[RPBE//rev-vdW-DF2] decomposition of chemisorbed or physisorbed CH₃CH₂CH₂ to surface-bound CH₃CHCH₂ and H on Co/Si-terminated CoSi(100) (remark: not checked against measurements): ΔEr (each adsorbed species calculated separately) = 0.13 eV
[ωB97M-V//r²SCAN+rVV10] otherwise chlorine-terminated Si(001) 2x1 surface, reaction H* + H* → H2(g) (recombinative desorption) at the two atoms of one dimer (Ge-H and Ge-H), 2.36 nm² cell (remark: not checked against measurements): energy of reaction to the separated products = 1.70 eV, energy change of reaction up to the adsorbed products = 1.53 eV, energy cost of desorbing the gaseous product from the surface = 0.17 eV
[optB88-vdW//rev-vdW-DF2] decomposition of adsorbed Ta(NH₂)Br₂ to adsorbed Ta(NH₂)Br and adsorbed Br on the nitrogen-terminated (10-11) face of ε-TaN (remark: this method puts whole depositions too far uphill): ΔEr (each adsorbed species calculated separately) = -0.56 eV
[optB88-vdW//r²SCAN+rVV10] amorphous HfO₂ with 6.7 OH per 100 Å² of surface, reaction O-H* + Hf(NMe2)4 → O-Hf(NMe2)3* + HNMe2 (Hf(NMe2)4 = tetrakis(dimethylamido)hafnium) at a full inhibitor layer of ethanol (bound by EtOH + OH* → C2H5O* + H2O; 5.9 per nm²), less one molecule per cell,, 1.19 nm² cell (remark: not checked against measurements; one patch of a glass that a learned potential made): ΔEr for forming the adsorbed products from the non-interacting reactants = -0.43 eV
[rev-vdW-DF2] *CH₂CH(CH₂)O → *CH₂CH(CH)O + *H over Ir(211) (remark: not checked against measurements): ΔEr (each adsorbed species calculated separately) = -0.42 eV
[RPBE//rev-vdW-DF2] reaction SiH₂I(a) → SiH₂(a) + I(a) on IrSi(011), Si termination, b < a < c axis convention (remark: not checked against measurements): ΔEr (each adsorbed species calculated separately) = -0.24 eV
[r²SCAN+rVV10//rev-vdW-DF2] the reaction MoF5* + AlH2* → MoF4* + AlH2F* on Mo(110) (remark: this method puts whole depositions too far uphill): ΔEr (each adsorbed species calculated separately) = -1.39 eV
[optB88-vdW//rev-vdW-DF2] reaction cyclo[CH2CH2CH2CHCH2CH2CHCH]* → cod* + H* on Si-terminated PtSi(011) (axes b < a < c), cod: 1,5-cyclooctadiene (remark: not checked against measurements): ΔEr (each adsorbed species calculated separately) = 0.13 eV
[r²SCAN+rVV10] fluorine-covered α-cristobalite SiO₂(101) at 4.9 F atoms/nm², etch step (*O)2SiF2 + ClF3(g) → (*O)SiF3 + *OClF2 (ClF3 breaking the Si-O back bond; once the site has reacted with 1 HF), 1.63 nm² cell (remark: not checked against measurements; other bonds change too): ΔE (separated reactants → product) = -0.37 eV
[optB88-vdW//rev-vdW-DF2] *CH₂CHCH₂ → *CH₂CHCH + *H over Rh(111) (remark: not checked against measurements): ΔEr (each adsorbed species calculated separately) = 0.17 eV
[RPBE//rev-vdW-DF2] CH₂C(a) → CHC(a) + H(a) on the Si-terminated (10-12) face of TaSi₂ (remark: not checked against measurements): ΔEr (each adsorbed species calculated separately) = 0.03 eV
[r²SCAN+rVV10//rev-vdW-DF2] reaction Ni(Cp)* → Ni(cyclo[CCHCHCHCH])* + H* on Al/Ni-terminated NiAl(110) (remark: this method puts whole depositions too far uphill): ΔEr (each adsorbed species calculated separately) = 1.07 eV
[optB88-vdW//rev-vdW-DF2] formation of Hhfac* and NH₂* from hfac* and NH₃* on Cu(111), Hhfac: hexafluoroacetylacetone (enol), hfac: hexafluoroacetylacetonate (remark: not checked against measurements): ΔEr (each adsorbed species calculated separately) = 0.67 eV
[rev-vdW-DF2//r²SCAN+rVV10] Si(111) with one H on each top Si atom, etch step (*Si)GeHF2 → *SiH + GeF2(g) (GeF2 leaving), 1.15 nm² cell (remark: not checked against measurements): ΔE to the adsorbed final state, prior to desorption = 0.16 eV
[optB88-vdW//rev-vdW-DF2] dissociation of adsorbed RhF into adsorbed Rh and adsorbed F on Si-terminated RhSi(011) with the MnP structure (b < a < c setting) (remark: this method puts whole depositions too far uphill; a bond is so stretched that an adsorbate may be little more than its pieces): ΔEr (each adsorbed species calculated separately) = -0.83 eV
[rev-vdW-DF2] the reaction SiCl2I* → SiClI* + Cl* on Si/Ti-terminated C54-TiSi2(131) (axes a < b < c) (remark: not checked against measurements): ΔEr (each adsorbed species calculated separately) = -1.14 eV
[HSE06-D3(BJ)//r²SCAN+rVV10] Ge(111), with one Cl on each top Ge atom, etch step Cl2(g) → Cl (near the surface, with no covalent bond to it) + Cl (on its neighbour Ge), with the surface's Ge-Ge parted (the first reaction of Cl2 near the Ge-Ge back bond of (*Ge)3GeCl), 1.25 nm² cell (remark: not checked against measurements; its electronic state is in doubt): ΔE_rxn (separated reactants → product) = 1.59 eV
[RPBE//rev-vdW-DF2] the reaction Al(CH3CH(CH2)CH3)3* + RhCl3* → Al(CH3CH(CH2)CH3)3Cl* + RhCl2* on Al/Rh-terminated RhAl(110) (remark: this method puts whole depositions too far uphill): ΔEr (each adsorbed species calculated separately) = -0.98 eV
[r²SCAN+rVV10//rev-vdW-DF2] surface reaction CH₂CCH_ads → CH₂C_ads + CH_ads over Co(0001) (remark: not checked against measurements): ΔEr (each adsorbed species calculated separately) = 0.77 eV
[rev-vdW-DF2//r²SCAN+rVV10] clean (100) surface of TiN, reaction PhNMe2 → C8H10N* + H* (by C-H scission, with the H going to the surface's N; PhNMe2 = N,N-dimethylaniline), 1.16 nm² cell (remark: not checked against measurements): ΔEr for forming the adsorbed products from the non-interacting reactants = 0.02 eV
[PBE0-D3(BJ) on r²SCAN+rVV10 geometries] amorphous Si₄₄O₆₆ (SiOₓ, x = 1.5), reaction Si-Si + NH3 → Si-NH2 + H-Si of one molecule with one Si-Si bond, at one 2.29 Å bond picked as typical, with the attacked Si bonded to 2 O and 2 Si, and the leaving Si to 1 O and 3 Si at angles of 101°, 104° and 110° to the bond (remark: the same calculation in r2SCAN+rVV10 missed its lab check on reaction energies; the glass is a bond-switching model): E(product) − E(empty glass) − E(free molecule) = 0.70 eV
[PBE0-D3(BJ) on r²SCAN+rVV10 geometries] ZrO₂ (amorphous), reaction Zr-O + H2O → Zr-OH + H-O of one molecule with one Zr-O bond, at one 2.05 Å bond picked as typical, with the attacked Zr bonded to 7 O, and the leaving O to 3 Zr at angles of 98° and 140° to the bond (remark: the same calculation in r2SCAN+rVV10 missed its lab check on reaction energies; a learned potential made the glass; other bonds change too; the search is unsure in glasses with a metal; the attacked bond doesn't fully break): E(product) − E(empty glass) − E(free molecule) = 0.17 eV
[optB88-vdW//rev-vdW-DF2] surface reaction Al(CH₃CH(CH₂)CH₃)Br(ads) → AlBr(ads) + CH₃CH(CH₂)CH₃(ads) on Al-terminated γ-TiAl(110) (remark: this method puts whole depositions too far uphill): ΔEr (each adsorbed species calculated separately) = 0.37 eV
[r²SCAN+rVV10//rev-vdW-DF2] surface reaction SiI₂N(C(CH₃)(NCH₃))(CH₃)(ads) → Me-amd(ads) + SiI₂(ads) on δ-Ni₂Si(100) (Ni termination, b < a < c), Me-amd: N,N'-dimethylacetamidinate (remark: not checked against measurements; a bond is so stretched that an adsorbate may be little more than its pieces): ΔEr (each adsorbed species calculated separately) = -0.44 eV
[r²SCAN+rVV10//rev-vdW-DF2] the reaction CCHCHCHC* → CHCHCHC* + C* on Ru(0001) precovered with 9.8 O per nm², 1.02 nm² cell (remark: not checked against measurements): ΔEr (each adsorbed species calculated separately) = 1.40 eV
[r²SCAN+rVV10//rev-vdW-DF2] CHCC(a) → CH(a) + C2(a), IrAl(110), Al/Ir termination (remark: not checked against measurements): ΔEr (each adsorbed species calculated separately) = -0.42 eV
[RPBE//rev-vdW-DF2] the reaction OH* → H* + O* on Mo/N-terminated β-Mo2N(001) (remark: not checked against measurements): ΔEr (each adsorbed species calculated separately) = -0.22 eV
[r²SCAN+rVV10//rev-vdW-DF2] surface step AlH(CH₃)₂* + RuCl₄* → AlH(CH₃)₂Cl* + RuCl₃* on the aluminum-terminated (100) face of RuAl (remark: this method puts whole depositions too far uphill; a bond is so stretched that an adsorbate may be little more than its pieces): ΔEr (each adsorbed species calculated separately) = -0.05 eV
[r²SCAN+rVV10//rev-vdW-DF2] splitting of SiH₃CH₂CHCH₂* into CH₂CHCH₂* and SiH₃* on the NiSi₂(111) surface with silicon as the outermost layer (remark: not checked against measurements): ΔEr (each adsorbed species calculated separately) = -0.51 eV
[r²SCAN+rVV10] Si₃₆O₇₅H₆ model of amorphous SiO₂ with a 1:6 OH-to-Si ratio, reaction Si-OH + H2O → Si-OH + H2O of one molecule with one Si-OH bond, mean over 3 typical bonds (remark: this method missed its lab check on reaction energies; the glass is a bond-switching model; an exchange, so it measures only a rearrangement of the glass): final-state energy relative to the free reactant molecule and pristine glass (by-product in the gas phase, negative if exoergic) = 0.00 eV
[RPBE//rev-vdW-DF2] H elimination from adsorbed cyclo[CH₂CH₂CH₂CH₂CHCH] to adsorbed cyclo[CH₂CH₂CH₂CHCHCH] plus adsorbed H on the Si-terminated Mo₅Si₃(110) surface (remark: not checked against measurements): ΔEr (each adsorbed species calculated separately) = 0.43 eV
[RPBE//r²SCAN+rVV10] Nb(110) with 7.3 F per nm² on its terrace, etch step *NbO + *F → NbOF(g) (the Nb is an adatom, and takes F from the terrace), 1.23 nm² cell (remark: not checked against measurements; its electronic state is in doubt; the open-shell product is less sure): E_rxn to the isolated products = 3.24 eV